First-principles data

| formula | space group | case | theory | result |
|---|---|---|---|---|
| SrRh2B2N | I4/mmm | K substituting for Sr, 1 in 5 | DFT (LDA) | density of states within about 0.4 eV of the Fermi energy 0.355 states/eV per atom |
| D019 MoCo$_{3}$ | - | - | optB86b-vdW | density of states within about 0.4 eV of the Fermi energy 0.912 states/eV per atom; spin polarization P close to the Fermi level -1.76 %; max. atomic spin moment m$_{s}$ 0.328 μB |